Simulation summary

## Ca2Mg2Cu (space group R-3m)
PBEsol results
remark: without LO-TO splitting
highest zone-center phonon frequency: 241 cm-1

## Zr2PdAl3 (space group P63/mmc)
PET-OMat-S (machine-learned potential) results
remark: without LO-TO splitting
highest zone-center phonon frequency: 431 cm-1

## Nb2WMoC4 (space group P3m1)
PBEsol results
remark: without LO-TO splitting
highest zone-center phonon frequency: 722 cm-1

## AgCuIn2Bi2 (space group F222)
PBEsol results
remark: without LO-TO splitting
highest zone-center phonon frequency: 147 cm-1

## Mg4Pt2InAl (space group P-6m2)
SevenNet-0 (machine-learned potential) results
remark: without LO-TO splitting
highest zone-center phonon frequency: 288 cm-1

## Ca9In4 (space group I4/m)
PBEsol results
remark: without LO-TO splitting
highest zone-center phonon frequency: 182 cm-1

## Fr5HF4 (space group I4/m)
PET-MAD-S 1.6 (machine-learned potential) results
remark: without LO-TO splitting
highest zone-center phonon frequency: 317 cm-1

## WTi2O6 (space group P-31m)
PBEsol results
remark: without LO-TO splitting
highest zone-center phonon frequency: 651 cm-1

## Ti5TaRu6 (space group Immm)
PET-OMat-S (machine-learned potential) results
remark: without LO-TO splitting
highest zone-center phonon frequency: 304 cm-1

## NbCo2Ni (space group R-3m)
SevenNet-l3i5 (machine-learned potential) results
remark: without LO-TO splitting
highest zone-center phonon frequency: 258 cm-1

## Cd3Zn2S2Se3 (space group R3m)
Stillinger-Weber (force field) results
remark: without LO-TO splitting
highest zone-center phonon frequency: 439 cm-1

## zinc metatitanate (ZnTiO3) (space group Cmc21)
rigid-ion Morse (force field) results
remark: doubtful: it relaxed to a cell whose proportions differ from the given one's by over 8%; without LO-TO splitting
highest zone-center phonon frequency: 844 cm-1

## Rb2NaMnH6 (space group P-3m1)
PBEsol results
remark: without LO-TO splitting
highest zone-center phonon frequency: 1578 cm-1

## V2Au (space group C2/m)
MACE-MPA-0 (machine-learned potential) results
remark: without LO-TO splitting
highest zone-center phonon frequency: 219 cm-1

## Cu2CdSiSSe3 (space group Cm)
PET-OMAD-S (machine-learned potential) results
remark: without LO-TO splitting
highest zone-center phonon frequency: 454 cm-1

## Rh5AgIn4 (space group P4/mmm)
PET-MAD-S 1.6 (machine-learned potential) results
remark: without LO-TO splitting
highest zone-center phonon frequency: 202 cm-1

## La6RuTe5 (space group C2/m)
PET-OMat-S (machine-learned potential) results
remark: without LO-TO splitting
highest zone-center phonon frequency: 141 cm-1

## Fe2PdNi2 (space group P4/mbm)
MACE-MPA-0 (machine-learned potential) results
remark: without LO-TO splitting
highest zone-center phonon frequency: 313 cm-1

## Ca4AuSnN2 (space group Amm2)
PBEsol results
remark: without LO-TO splitting
highest zone-center phonon frequency: 465 cm-1

## MgSc4Al5 (space group P4/mmm)
PBEsol results
remark: without LO-TO splitting
highest zone-center phonon frequency: 287 cm-1

## Zr3S5Te (space group P31m)
PET-MAD-S 1.6+D3(BJ) (machine-learned potential) results
remark: without LO-TO splitting
highest zone-center phonon frequency: 314 cm-1

## ZrS2I2 (space group C2/m)
rVV10 results
remark: without LO-TO splitting
highest zone-center phonon frequency: 509 cm-1

## Sr2Ca6Ir (space group Fm-3m)
PBEsol results
remark: without LO-TO splitting
highest zone-center phonon frequency: 215 cm-1

## TiNi3Al4 (space group I4/mmm)
PBEsol results
remark: without LO-TO splitting
highest zone-center phonon frequency: 401 cm-1

## Sc6PAs5 (space group C2/m)
PET-OMat-S (machine-learned potential) results
remark: without LO-TO splitting
highest zone-center phonon frequency: 281 cm-1

## SnHg3Se4 (space group Pmn21)
PBEsol results
remark: without LO-TO splitting
highest zone-center phonon frequency: 172 cm-1

## Cs3H2F (space group Immm)
BLYP results
remark: without LO-TO splitting
highest zone-center phonon frequency: 573 cm-1

## BiSb3SeTe5 (space group Cm)
PET-OMAD-S+D3(BJ) (machine-learned potential) results
remark: without LO-TO splitting
highest zone-center phonon frequency: 166 cm-1

## Rb2NiCl5 (space group I4mm)
PET-OMat-S (machine-learned potential) results
remark: without LO-TO splitting
highest zone-center phonon frequency: 341 cm-1

## Ga6P5As (space group P31m)
PET-MAD-S 1.6+D3(BJ) (machine-learned potential) results
remark: without LO-TO splitting
highest zone-center phonon frequency: 379 cm-1

## Zr2TiN (space group P63/mmc)
PBEsol results
remark: without LO-TO splitting
highest zone-center phonon frequency: 500 cm-1

## InSbO3 (space group R-3)
MACE-MPA-0+D3(BJ) (machine-learned potential) results
remark: without LO-TO splitting
highest zone-center phonon frequency: 671 cm-1